InCu<sub>10</sub>La (space group Pmmm) / r²SCAN / cell length a: 4.093 Å / length of lattice vector b: 4.969 Å / lattice parameter c: 8.640 Å
HgZn2S2Se (space group R3m) / HSE06 / cell length a: 3.985 Å / lattice parameter c: 29.94 Å / crystallographic density D<sub>x</sub>: 5.739 g/cm³ / mean distance to the closest neighbouring atom: 2.416 Å / shortest interatomic distance d<sub>min</sub>: 2.352 Å
BiAlCa<sub>2</sub>O<sub>6</sub> (space group P2<sub>1</sub>/c) / r²SCAN / cell length a: 5.437 Å / length of lattice vector b: 5.564 Å / lattice parameter c: 9.444 Å
NiPtCo<sub>2</sub>Fe<sub>2</sub> (space group P-3m1) / PBEsol / cell length a: 4.034 Å / lattice parameter c: 4.955 Å / crystallographic density D<sub>x</sub>: 11.49 g/cm³ / mean distance to the closest neighbouring atom: 2.393 Å / shortest interatomic distance d<sub>min</sub>: 2.351 Å